Within DD-RSH-CAM, TiS3 in P21/m is found to have a calculated difference between the lowest direct and fundamental band gaps (E_dir − E_g) in DD-RSH-CAM of 0.03 eV.

Sr3LaAlNb4SiO14 in P21 was studied in DD-RSH-CAM with spin-orbit coupling, where its calculated difference between the lowest direct and fundamental band gaps (E_dir − E_g) in DD-RSH-CAM equals 0.13 eV.

Within DD-RSH-CAM with spin-orbit coupling, Ca2MgSn2S5 in R-3m is found to have a calculated difference between the lowest direct and fundamental band gaps (E_dir − E_g) in DD-RSH-CAM of 0.00 eV.

Within DD-RSH-CAM with spin-orbit coupling, HgGaF5 in C2/c is found to have a calculated difference between the lowest direct and fundamental band gaps (E_dir − E_g) in DD-RSH-CAM of 0.02 eV.

MgZn4Te5 in I-4 was studied in DD-RSH-CAM with spin-orbit coupling, where its calculated difference between the lowest direct and fundamental band gaps (E_dir − E_g) in DD-RSH-CAM equals 0.00 eV.

V2O5 in C2/m was studied in DD-RSH-CAM, where its calculated difference between the lowest direct and fundamental band gaps (E_dir − E_g) in DD-RSH-CAM equals 0.40 eV.

LiGaO2 in Pnma was studied in DD-RSH-CAM with spin-orbit coupling, where its calculated difference between the lowest direct and fundamental band gaps (E_dir − E_g) in DD-RSH-CAM equals 0.04 eV.

rock-salt SrO was studied in DD-RSH-CAM with spin-orbit coupling, where its calculated difference between the lowest direct and fundamental band gaps (E_dir − E_g) in DD-RSH-CAM equals 0.07 eV.

LaTaO4 in C2/c was studied in DD-RSH-CAM with spin-orbit coupling, where its calculated difference between the lowest direct and fundamental band gaps (E_dir − E_g) in DD-RSH-CAM equals 0.19 eV.

YSbO3 in P21/c was studied in DD-RSH-CAM with spin-orbit coupling, where its calculated difference between the lowest direct and fundamental band gaps (E_dir − E_g) in DD-RSH-CAM equals 0.07 eV.

ordered Ba0.5Ca0.5H2 in P-1 was studied in DD-RSH-CAM with spin-orbit coupling, where its calculated difference between the lowest direct and fundamental band gaps (E_dir − E_g) in DD-RSH-CAM equals 0.59 eV.

Within DD-RSH-CAM with spin-orbit coupling, Na2HfGeO5 in Cmc21 is found to have a calculated difference between the lowest direct and fundamental band gaps (E_dir − E_g) in DD-RSH-CAM of 0.04 eV.

Within DD-RSH-CAM with spin-orbit coupling, CdZnSi2P4 in I-4 is found to have a calculated difference between the lowest direct and fundamental band gaps (E_dir − E_g) in DD-RSH-CAM of 0.00 eV.

eulytite (Bi4Si3O12) was studied in DD-RSH-CAM with spin-orbit coupling, where its calculated difference between the lowest direct and fundamental band gaps (E_dir − E_g) in DD-RSH-CAM equals 0.07 eV.

Within DD-RSH-CAM with spin-orbit coupling, K2PdTe2 in Immm is found to have a calculated difference between the lowest direct and fundamental band gaps (E_dir − E_g) in DD-RSH-CAM of 1.17 eV.

Ag4HgGe2S7 in Cc was studied in DD-RSH-CAM with spin-orbit coupling, where its calculated difference between the lowest direct and fundamental band gaps (E_dir − E_g) in DD-RSH-CAM equals 0.10 eV.